DFT results

Formula	Space group	System	Method	Remark	Result
adsorbed MoH₂ on Si-terminated Mo₃Si(110)	-	-	rev-vdW-DF2	-	adsorbate net charge from Bader charge analysis -0.41 e; adsorption-induced work function shift Δφ for a surface area of 1.35 nm² per adsorbate -0.08 eV; highest harmonic vibrational frequency of the adsorbate 1426 cm⁻¹
the reaction AlH(N(CH3)2)2* → Al(N(CH3)2)2* + H* on Al-terminated Al3Ta(110)	-	-	harmonic transition-state theory on optB88-vdW//rev-vdW-DF2	the same calculation in rev-vdW-DF2 missed its lab check on barriers; no saddle was found on the path	log10 of the forward rate coefficient in s⁻¹ at 200 °C 5.7; log10 of the forward rate coefficient in s⁻¹ at 300 °C 7.2; log10 of the forward rate coefficient in s⁻¹ at 400 °C 8.3; log10 of the probability of reaction per surface impingement from the gas at 300 °C 0.0
TiN(111), with a full layer of NH in the places of the next N	-	MoCl5 adsorbed, 0.93 nm² cell	r²SCAN+rVV10	crowded by its periodic images; the adsorbed molecule is an ion	closest approach of the molecule's Cl to any surface H atom 2.43 angstrom; adsorption-induced elongation of the molecule's longest-stretched Mo-Cl bond 8 %; net QTAIM (Bader) charge of the adsorbed species -0.87 e
the third transition state in the aqueous cleavage of the Si-Si bond of Si(SiH3)(OH)2-SiH3 (a cluster model of silicon) by NH2O⁻	-	3 further explicit waters, etchant at 1 mol/L, associative path; at this point: H transfer	B3LYP-D4/C-PCM	-	Si–Si(leaving group) distance 4.124 angstrom; modulus of the imaginary frequency ωi 1016 cm⁻¹
H-passivated Si(100)-(2×1), each dimer atom bonded to one H	-	reaction Si-H* + InMe3 → Si-InMe2* + CH4 (ligand exchange on a hydrogen-ended surface), 1.18 nm² cell	r²SCAN+rVV10	-	R(H-C) in the transition-state geometry, new bond 1.60 angstrom; R(In-Si) in the transition-state geometry, new bond 2.95 angstrom; d(Si–H) at the TS (bond cleaved) 1.82 angstrom; d(In–C) at the TS (bond cleaved) 2.40 angstrom; lower bound on the magnitude of the imaginary frequency at the transition state 1179 cm⁻¹
C on Si's site with added H near the interface of SiO2 on the polar faces of 4H-SiC	-	5.8 Å into the 4H-SiC from interface 1, the Si face, (0001), of 4H-SiC against SiO2	DFT-r2SCAN	one site in one model; the passivant doesn't stay bonded at the defect; not checked against measurements	reaction energy of defect passivation against molecular H₂, with the Fermi level half the band gap above the 4H-SiC valence band edge (positive if endothermic, negative if exothermic) 0.30 eV
Zr2CuSi4	Cmcm	r2SCAN structure, axes c < a < b	r²SCAN + spin-orbit coupling	-	specific Sharvin conductance, (111) plane 0.334 ×10¹⁵ S/m²
gaseous Cu(OtBu)⁻	-	doublet, anion of: (tert-butoxo)copper	ωB97X-D3(BJ)	-	net atomic charge of copper in the Hirshfeld scheme -0.34 e; Hirshfeld charge on the tert-butoxide ligand -0.67 e; Hirshfeld ρs(Cu) 0.91; sum of Hirshfeld atomic spin populations over the tert-butoxido ligand 0.09